DFT results

DFT-r2SCAN run on CuLuSe2 (P3m1) finished: volume = 22 Å³ per atom
DFT-r2SCAN run on AlNaP2S6 (Fdd2) finished: volume = 24 Å³ per atom